First-principles data

Within BEEF-vdW, a neutral missing Co atom in Co1 P1 Ta4 in P4/mcc, no. 124 (periodic cell with 24 atoms) is found to have a density of states within about 0.4 eV of the Fermi level of 0.822 states/eV per atom.
A (010)-oriented surface of Rh2 W1 in Pnma, no. 62 (4.3-Å-thick slab) was studied in SOGGA (remark: doubtful: it includes the strain energy of another functional's geometry), where its surface energy equals 2.98 J/m².
Within PBEsol, a (001)-oriented surface of Hf2 Mg1 S4 in C2/m, no. 12 (11.0-Å-thick slab) (remark: doubtful) is found to have a density of states within about 0.2 eV of the Fermi level of 0.396 states/eV per atom.
Within PBEsol, Au1 Cu6 Ga1 in Amm2, no. 38 is found to have a volume of 12.5 Å³ per atom.